Calculated properties

According to harmonic transition-state theory on rev-vdW-DF2, the decomposition of adsorbed Mo(acac)2 to adsorbed Mo(acac) and adsorbed acetylacetonate on Mo(110) (acac: acetylacetonate) (remark: this method missed its lab check on barriers; only an estimate, as no saddle converged) has a log10 of the rate constant of the forward reaction in s⁻¹ at 200 °C of -6.9, a log10 of the rate constant of the forward reaction in s⁻¹ at 300 °C of -3.3, a log10 of the rate constant of the forward reaction in s⁻¹ at 400 °C of -0.8 and a log10 of the reverse rate constant in s⁻¹ at 300 °C, per site at unit coverages of -0.5.

According to harmonic transition-state theory on optB88-vdW//rev-vdW-DF2, CH$_3$CH(a) → CH$_3$C(a) + H(a) on the Ir(211) facet (remark: the same calculation in rev-vdW-DF2 missed its lab check on barriers) has a log10 of the rate constant of the forward reaction in s⁻¹ at 200 °C of 9.7, a log10 of the rate constant of the forward reaction in s⁻¹ at 300 °C of 10.4, a log10 of the rate constant of the forward reaction in s⁻¹ at 400 °C of 10.8 and a log10 of the reverse rate constant in s⁻¹ at 300 °C, per site at unit coverages of 5.6.

According to harmonic transition-state theory on RPBE//rev-vdW-DF2, the reaction B2* → 2 B* on Si-terminated MnP-type RhSi(011) (axes b < a < c) (remark: the saddle has no imaginary mode on a rigid slab) has a log10 of the rate constant of the forward reaction in s⁻¹ at 200 °C of -0.6, a log10 of the rate constant of the forward reaction in s⁻¹ at 300 °C of 1.8, a log10 of the rate constant of the forward reaction in s⁻¹ at 400 °C of 3.5 and a log10 of the reverse rate constant in s⁻¹ at 300 °C, per site at unit coverages of 8.9.

At the harmonic transition-state theory on optB88-vdW//rev-vdW-DF2 level, the reaction NH2NH* → NHNH* + H* on Ru(0001) precovered with 11.8 O per nm² (1.02 nm² cell) (remark: the same calculation in rev-vdW-DF2 missed its lab check on clean surfaces' barriers) shows a log10 of the rate constant of the forward reaction in s⁻¹ at 200 °C of -2.7, a log10 of the rate constant of the forward reaction in s⁻¹ at 300 °C of 0.1, a log10 of the rate constant of the forward reaction in s⁻¹ at 400 °C of 2.0 and a log10 of the reverse rate constant in s⁻¹ at 300 °C, per site at unit coverages of 7.4.

At the harmonic transition-state theory on RPBE//rev-vdW-DF2 level, the reaction Ti(N(CH3)2)4* → Ti(CH3NCH2)(N(CH3)2)3* + H* on Si-terminated TiSi(210) (axes b < c < a) (remark: the reactant is unbound in this method, so this means little) shows a log10 of the rate constant of the forward reaction in s⁻¹ at 200 °C of 5.2, a log10 of the rate constant of the forward reaction in s⁻¹ at 300 °C of 6.3 and a log10 of the rate constant of the forward reaction in s⁻¹ at 400 °C of 7.0.

At the harmonic transition-state theory on rev-vdW-DF2 level, the reaction Al(acac)(CH3)* → Al(acac)* + CH3* on Cu(111) (acac: acetylacetonate) (remark: this method missed its lab check on barriers) shows a log10 of the rate constant of the forward reaction in s⁻¹ at 200 °C of 0.3, a log10 of the rate constant of the forward reaction in s⁻¹ at 300 °C of 2.4, a log10 of the rate constant of the forward reaction in s⁻¹ at 400 °C of 3.8 and a log10 of the reverse rate constant in s⁻¹ at 300 °C, per site at unit coverages of 9.7.

According to harmonic transition-state theory on RPBE//rev-vdW-DF2, the reaction CH2NCHC* → CHNCHC* + H* on Co/Si-terminated CoSi(100) has a log10 of the rate constant of the forward reaction in s⁻¹ at 200 °C of 7.7, a log10 of the rate constant of the forward reaction in s⁻¹ at 300 °C of 8.7, a log10 of the rate constant of the forward reaction in s⁻¹ at 400 °C of 9.5 and a log10 of the reverse rate constant in s⁻¹ at 300 °C, per site at unit coverages of 10.3.

At the harmonic transition-state theory on RPBE//rev-vdW-DF2 level, the reaction Al(Me-amd)* → Al* + Me-amd* on Al/Ni-terminated NiAl(110) (Me-amd: N,N'-dimethylacetamidinate) (remark: the saddle has no imaginary mode on a rigid slab; DFT didn't follow the whole path) shows a log10 of the rate constant of the forward reaction in s⁻¹ at 200 °C of -11.2, a log10 of the rate constant of the forward reaction in s⁻¹ at 300 °C of -7.5, a log10 of the rate constant of the forward reaction in s⁻¹ at 400 °C of -4.8 and a log10 of the reverse rate constant in s⁻¹ at 300 °C, per site at unit coverages of 8.2.